DFT-PBEsol gives Al2 As1 In1 P2 (P3m1) an atomic volume of 22.8 A^3/atom.
hybrid DFT (HSE06) gives Al1 Cu1 Ni1 Pt1 (Pmmm) (with the lattice vectors of AgPtCuAl) (remark: doubtful) a lowest zone-center optical phonon frequency (negative if imaginary) of 90.72 1/cm.